Q: What does MS-PBEl give for Cs$_4$OI$_2$ in I4/mmm, #139?
A: The mean electron mass is 0.41 electron masses.

Task: estimate the PET-MAD-S 1.6 (machine-learned potential) result for Rb$_2$ZnGeSe$_4$ in I$\bar{4}$2m, #121.
Answer: volume 28.4 Å³ per atom

Task: estimate the optPBE-vdW result for ordered ZnS$_{0.6}$Se$_{0.2}$Te$_{0.2}$ in R3m, #160 (remark: doubtful: the gap is so narrow that the bands may be inverted).
Answer: mean electron mass 0.12 electron masses

Q: What does DD-r2SCANH give for CsIS$_3$ in R3m, #160?
A: The calculated band gap is 2.05 eV.

Q: What does rVV10 give for CaRu2GeAs in I4mm (-0.5% biaxial strain in the (100) plane)?
A: The calculated band gap is 0.00 eV.

Q: What does r²SCAN give for Ta$_2$CrRh$_9$ in P$\bar{3}$m1, #164?
A: The lowest optical phonon at the zone centre (negative if imaginary) is 96.90 cm⁻¹.

Task: estimate the HSE06 result for GaAlS$_2$Se in Cm, #8 (+2.4% uniaxial strain along [010], other dimensions held).
Answer: calculated smallest direct gap 3.054 eV

Task: estimate the EV93 result for Ba$_3$Sc$_4$O$_9$ in R$\bar{3}$, #148.
Answer: calculated smallest direct gap 3.968 eV